Computed values

## CdHfN$_{2}$ in R-3m
LDA results
V/N: 14 Å3/atom

## TeSe$_{2}$ in C2, at 4 GPa
optB88-vdW results
V/N: 26 Å3/atom

## Si$_{2}$CGe in I-42d, -1.5% biaxial strain in the (001) plane
GFN1-xTB (tight binding) results
V/N: 16 Å3/atom

## Cd$_{3}$Hg$_{2}$Se$_{5}$ in I-4m2
LDA results
V/N: 28 Å3/atom

## KNaC2N2 in C2/c
PBEsol results
V/N: 19 Å3/atom

## CdZnGe$_{2}$As$_{4}$ in I-4
PBEsol results
V/N: 24 Å3/atom

## Pt$_{3}$Si in C2/m
BEEF-vdW results
V/N: 15 Å3/atom

## ZrTi$_{2}$Si$_{6}$ in C222
PBEsol results
V/N: 15 Å3/atom